r2SCAN+rVV10 on r2SCAN geometries run on Si0.5Ge0.5(100), with OH on each dimer's Si and H on its Ge, on alternate sides of the row, recoil ejection of GeH from the surface, kick along the outward normal to the group GeH as a whole, which has 1 Ge-Ge and 2 Ge-Si bonds to the surface and whose Ge lies 2.12 Å below the highest atom, 1.22 nm² cell at 0 K (remark: not checked against measurements) finished: frozen-fragment dissociation energy for loss of neutral GeH = 6.26 eV
PBEsol on r2SCAN geometries run on fluorinated monoclinic HfO2(001), with 7.6 bridging F per nm², recoil ejection of HfF from the surface, kick along the outward normal to the group HfF as a whole with ligands that it shared with its neighbours, which has 4 Hf-O, 1 Hf-F and 1 F-Hf bonds to the surface and whose Hf lies 1.13 Å below the highest atom, 1.06 nm² cell at 0 K (remark: not checked against measurements) finished: frozen-fragment dissociation energy for loss of neutral HfF = 20.73 eV
r2SCAN+rVV10 on r2SCAN geometries run on bare HfN(100) surface, recoil ejection of N from the surface, topmost N, bonded to 5 Hf atoms of the slab, initial velocity along the outward normal, 0.82 nm² supercell, T = 0 K (remark: not checked against measurements) finished: unrelaxed removal energy of neutral N (all atoms fixed) = 8.64 eV
RPBE on r2SCAN geometries run on β-Si3N4(0001) with 6.0 Cl and 6.0 NH per nm², recoil ejection of Cl from the surface, Cl knocked outward at 0° to the surface normal, no atom higher, 1 Cl-Si bond to the substrate, 1.50 nm² supercell at 0 K (remark: not checked against measurements) finished: unrelaxed removal energy of neutral Cl (all atoms fixed) = 4.44 eV
r²SCAN run on (2×1)-reconstructed Si(100) surface with one H per dimer atom, to which 1.7 HCl per nm² are then added, recoil ejection of SiH2 from the surface, SiH2 group with 2 Si–Si bonds to the solid and its Si at 1.82 Å below the outermost atom, launched as a whole along the outward normal, 1.18 nm² surface cell, T = 0 K (remark: this method missed its lab check on differences between elements' cohesive energies) finished: frozen-fragment dissociation energy for loss of neutral SiH2 = 5.12 eV
r²SCAN run on pristine Cu(100) after an uptake of 3.9 Cl atoms nm⁻², recoil ejection of Cl from the surface, topmost Cl, bonded to 4 Cu atoms of the slab, initial velocity along the outward normal, 1.01 nm² supercell, T = 0 K (remark: this method missed its lab check on differences between elements' cohesive energies) finished: unrelaxed removal energy of neutral Cl (all atoms fixed) = 3.51 eV
r²SCAN run on α-cristobalite SiO2(101) with 4.9 single silanols per nm², then modified (added HCl: 1.2 per nm²), recoil ejection of Cl from the surface, kick along the outward normal to the Cl atom, which has no covalent bonds to the surface and is outermost, 1.63 nm² cell at 0 K (remark: not checked against measurements; it's an ion on the surface but leaves neutral, so this includes moving an electron) finished: unrelaxed removal energy of neutral Cl (all atoms fixed) = 5.64 eV
RPBE on r2SCAN geometries run on initially clean TiN(100) surface with F added to a coverage of 5.6 × 10¹⁴ cm⁻², recoil ejection of TiF from the surface, TiF launched as a whole along the outward normal, its Ti having 5 bonds to surface N and lying 1.79 Å below the outermost atom, 0.71 nm² surface cell, T = 0 K (remark: not checked against measurements) finished: frozen-fragment dissociation energy for loss of neutral TiF = 7.40 eV